Simulation summary

diamond (C), nearest-neighbor Be_C–As_C pair, charge -1, atom: Be with 3 C at 1.61 Å and 1 As at 1.81 Å, part of the defect; HSE06 ΔSCF on r²SCAN geometries (remark: such values missed their lab check, which had only other elements; one k-point can split like atoms by about 0.3 eV); Be 1s core-level binding energy shift relative to substitutional Be on the C site in charge state -2 1.64 eV
wurtzite BeO (P63mc), F on O's site next to a vacancy of Be, charge -1, atom: Be with 3 O at 1.60 to 1.63 Å and 1 F at 1.68 Å, 1.7 Å from the defect; HSE06 ΔSCF on r²SCAN geometries (remark: such values missed their lab check, which had only other elements); Be 1s XPS chemical shift relative to the defect-free host 0.28 eV